Formula	Symmetry	Case	Method	Remark	Result	observed
rhombohedral Ga2B5N6P	R3m	-	PET-MAD-S 1.6 (machine-learned potential)	-	K_0 259 GPa	-
tetragonal ordered Ge0.5Si2Sn0.5C2	I-4	-	optB88-vdW	-	effective mass of electrons 0.30 m0	-
trigonal Te (tellurium)	P3_121	+0.5% strain applied along the [0001] axis	PBEsol+D3	doubtful: it relaxed to a cell whose proportions differ from the given one's by over 8%	strain energy per atom 0.183 meV atom⁻¹; σ_uniaxial (tensile > 0) 0.276 GPa	-
chalcopyrite silver thioaluminate	I-42d	-	TM	-	computed VBM–CBM gap 2.15 eV	band gap = 3.13 eV (chalcopyrite)
rhombohedral Be3Zn2Se2Te3	R3m	-	PET-OMat-S (machine-learned potential)	-	E_form -0.49 eV/atom	-
cubic TaAgCu2	Fm-3m	-	SCAN	-	D(E) averaged from about 0.2 eV below to about 0.2 eV above E_F 0.371 states/eV per atom; average Fermi velocity 4.808 10⁵ m/s	-
rhombohedral CaPdCuGa	R3m	-	r2SCAN+SOC	-	volume 19.8 A^3/atom	-
orthorhombic RbAsH2	Imm2	-	HSE06@PBE	-	computed VBM–CBM gap 2.33 eV	-
Ag3InGa2S6	C2/m	-	GGA-PBEsol	doubtful: it relaxed to a cell whose proportions differ from the given one's by over 8%	E_form -0.40 eV/atom	-
monoclinic Pd4Ag	C2/m	-	PBEsol+SOC	-	D(E) averaged from about 0.4 eV below to about 0.4 eV above E_F 1.458 states/eV per atom	-
tetragonal VTaRh6	P4/mmm	-	HSE	-	D(E) averaged from about 0.2 eV below to about 0.2 eV above E_F 0.344 states/eV per atom	-
r-BS	R-3m	-	RPA@r2SCAN	-	E_form -0.61 eV/atom	-
MgCd3S4	P-43m	-1.6% biaxial strain in the (001) plane	HSE	-	computed lowest direct band-gap energy E_dir 2.634 eV; strain energy per atom 2.139 meV atom⁻¹; average in-plane normal stress (+ tensile, − compressive) -0.875 GPa	-
CsNaHgTe2	I-4m2	-	GGA-PBEsol	-	Debye temperature derived from elastic moduli 134.8 K	-
Ba2FeWO6 double perovskite	Fm-3m	-	GGA-PBEsol	-	magnetic moment 0.40 μ_B/atom	-
hexagonal MnCoGe	-	(10-10) biaxial strain, ε = +0.8%	HSE	without LO-TO splitting	top zone-centre optical mode 260 cm⁻¹	-